Compound	Symmetry	System	Functional	Remark	Result
CsNaTe	P4/nmm	substitutional Tm impurity at the Na site	r2SCAN+rVV10 with HSE06 band edges	further charges may be stable	0–0 transition energy for hole capture starting from charge state +1 1.92 eV; Franck–Condon shift for hole capture at charge +1 0.34 eV; ⟨ħω⟩ (h⁺ capture, initial q = +1) 13 meV; lower bound on the Huang–Rhys factor S for hole capture in charge state +1 26.1; classical NMP hole-capture barrier (initial charge state +1) 1.86 eV; Eem (radiative h⁺ capture, initial charge +1) 1.59 eV
MgGeP2	I-42d	Ge on Mg's site	r2SCAN with HSE06 band edges	-	ZPL (e⁻ capture at q = +2) 1.08 eV; relaxation energy E_rel (electron capture, initial charge +2) 0.28 eV; avg. phonon energy (e⁻ capture at q = +2) 28 meV; Huang–Rhys factor (lower bound) for electron capture in the +2 charge state 10.0; classical electron capture barrier ΔEb (initial charge +2) 0.58 eV; peak photon energy emitted if electron capture by the +2 charge state is radiative 0.80 eV